Simulation summary

- IrCa2O4 [Pbam]: r2SCAN magnetic moment per atom 0.0 μ_B/atom
- AlSrO2F [Pnma]: r2SCAN magnetic moment per atom 0.0 μ_B/atom
- CrMo3C3 [Pmmn]: r2SCAN magnetic moment per atom 0.0 μ_B/atom
- Mn2GaGe [P4/mmm]: r2SCAN magnetic moment per atom 0.0 μ_B/atom
- Nb4TiTe2S6 [P63/mmc]: r2SCAN magnetic moment per atom 0.0 μ_B/atom
- W5Nb3Mg2 [Cmme]: r2SCAN magnetic moment per atom 0.0 μ_B/atom
- AlBe4Mn [P63mc]: r2SCAN magnetic moment per atom 0.0 μ_B/atom
- Ag2SrAs2O7 [C2]: r2SCAN magnetic moment per atom 0.0 μ_B/atom
- BaSi2As2 [P42mc]: r2SCAN magnetic moment per atom 0.0 μ_B/atom
- CHPNF5 [Pnma]: HSE06+D3 magnetic moment per atom 0.0 μ_B/atom
- zinc-blende copper monochloride: r2SCAN magnetic moment per atom 0.0 μ_B/atom
- Zr3MgO4N2 [P1]: r2SCAN magnetic moment per atom 0.0 μ_B/atom
- ThTe [Fm-3m]: r2SCAN+rVV10 magnetic moment per atom 0.0 μ_B/atom
- Mg4Hf2TaV2N9 [C2/m]: r2SCAN magnetic moment per atom 0.0 μ_B/atom
- Mo2ScN3 [C2/c]: r2SCAN magnetic moment per atom 0.0 μ_B/atom
- Mn3MoSm2Ge4 [C222]: r2SCAN (remark: 4f moments left out) magnetic moment per atom 0.2 μ_B/atom